polar orthorhombic HfO2 (Pca21), Zr_Hf center, charge -1, spin 1/2, about C1 symmetry, nucleus: Hf with 7 O at 2.04 to 2.27 Å, 3.52 Å from the atom with the most spin by HSE06 (remark: the electron may be partly the host's own) -> spin density integrated over the atom's Voronoi cell 0.004 electrons, d-orbital spin population in the atom's PAW sphere 0.003 electrons
3C-SiC, substitutional vanadium on the Si site, 3C polytype, charge 0, spin 1/2, about D2d symmetry, nucleus: Si with 4 C at 1.87 to 1.89 Å, 3.1 Å from the atom with the most spin, mean of 8 alike by DD-PBE0 on HSE06 geometries -> spin density integrated over the atom's Voronoi cell 0.008 electrons